DFT results

## GaAs [F-43m], ordered alloy with S on 1 of 8 As sites, neutral Ga8As7S cell of symmetry F-43m
r2SCAN meta-GGA results
remark: good to about 1 Å³
misfit volume per S solute atom with respect to the pure host: 2.3 Å^3